Crystal  Symmetry  Case  Functional  Remark  ¹⁷O A_iso [MHz]  ¹⁷O anisotropic HFCC A_aniso (A∥ = A_iso + 2A_aniso) [MHz]
α-quartz SiO2  P3221  substitutional germanium impurity at the silicon site adjacent to a substitutional boron impurity at the silicon site, charge +1, spin 1, about C1 symmetry, nucleus: O with 1 B at 1.43 Å and 1 Ge at 1.79 Å, 2.49 Å from the atom with the most spin  r2SCAN on HSE06 geometries  HSE06, which gave the structure, may spread the hole too far; in a test radical the isotropic part was over 25% off the all-electron value  -35.3  -31.0